Computed values

Q: What does WC give for InGaN2 (P3m1) (remark: doubtful: it includes the strain energy of another functional's geometry)?
A: The ΔH_f is -0.35 eV per atom.

Q: What does PBEsol give for Hf₂Ag (I4/mmm)?
A: The ΔH_f is -0.14 eV per atom.

Task: estimate the PBEsol result for ordered NaTa₀.₅Nb₀.₅O₃ (P4/m).
Answer: ΔH_f -2.66 eV per atom

Q: What does SevenNet-0 (machine-learned potential) give for lanthanum copper oxyselenide (P4/nmm)?
A: The ΔH_f is -2.05 eV per atom.

Task: estimate the r2SCAN+D3(BJ) result for NaScZn₄N₄ (P2/m).
Answer: ΔH_f -0.49 eV per atom

Q: What does PBEsol give for YGaO₃ (R3c)?
A: The ΔH_f is -2.80 eV per atom.

Task: estimate the r2SCAN+rVV10 result for ordered Al₀.₇₅Ga₀.₂₅Te₀.₂₅Se₀.₇₅ (Cm) (remark: doubtful: it includes the strain energy of another functional's geometry).
Answer: ΔH_f -0.69 eV per atom

Task: estimate the PBEsol result for ordered Al₀.₅Ga₀.₅Sb₀.₂₅As₀.₇₅ (Cmm2).
Answer: ΔH_f -0.28 eV per atom

Q: What does PET-OMat-S (machine-learned potential) give for Hf₂ZrCN₂ (P3̄m1)?
A: The ΔH_f is -1.58 eV per atom.

Task: estimate the PBE result for LiMgCo₁₂P₈ (P6̄m2).
Answer: ΔH_f -0.66 eV per atom

Measurements on SnO (P4/nmm) find a formation enthalpy of -280.7 kJ/mol (298 K).
Task: estimate the LDA result for alpha-SnO (P4/nmm).
Answer: ΔH_f -1.39 eV per atom

Task: estimate the SevenNet-l3i5 (machine-learned potential) result for TiW (Cmmm).
Answer: ΔH_f -0.07 eV per atom

Task: estimate the SevenNet-0 (machine-learned potential) result for Y₃InPN₃ (P4/mmm).
Answer: ΔH_f -0.98 eV per atom

In the lab, ZnTe (F-43m) shows a formation enthalpy of -28.1 kcal/mol (298 K).
Q: What does PBE give for sphalerite zinc telluride?
A: The ΔH_f is -0.47 eV per atom.

Q: What does PBE+D3(BJ) give for MoSeTe (Pmn2₁)?
A: The ΔH_f is -0.40 eV per atom.

Task: estimate the PET-OMat-S (machine-learned potential) result for Ni₃Ga₄ (C2/m).
Answer: ΔH_f -0.27 eV per atom

Q: What does rSCAN give for ordered AlP₀.₅Sb₀.₅ (Pmn2₁) (remark: doubtful: it includes the strain energy of another functional's geometry)?
A: The ΔH_f is -0.48 eV per atom.

Q: What does rev-vdW-DF2 give for ordered Sn₀.₅Ge₀.₅S₀.₅Se₁.₅ (Pm)?
A: The ΔH_f is -0.25 eV per atom.

Task: estimate the r2SCAN result for HfNbCN (P3m1).
Answer: ΔH_f -1.26 eV per atom

Q: What does MACE-MPA-0 (machine-learned potential) give for anti-CdI2-type dititanium oxide?
A: The ΔH_f is -1.89 eV per atom.

As measured, ZrO2 (P21/c) has a formation enthalpy of -258.2 kcal/mol (baddeleyite).
Q: What does PBE give for monoclinic zirconia (remark: doubtful: it includes the strain energy of another functional's geometry)?
A: The ΔH_f is -3.44 eV per atom.

Q: What does PBE+D3(BJ) give for ScSbSe₂Te (R3m)?
A: The ΔH_f is -0.81 eV per atom.

Q: What does LDA give for AuCuAl₂ (P2₁/m) (remark: doubtful: it includes the strain energy of another functional's geometry)?
A: The ΔH_f is -0.28 eV per atom.

Q: What does PBEsol give for PtNi₄Al₅ (P4/mmm)?
A: The ΔH_f is -0.73 eV per atom.